Within r²SCAN, the (100) face of lithium monophosphide (space group No. 14) is found to have an IP of 3.70 eV.

Within the RPA on formation and cohesion (on r²SCAN's orbitals), As2Se2Te (space group No. 31) is found to have a RPA atomization energy per atom of 2.61 eV atom⁻¹.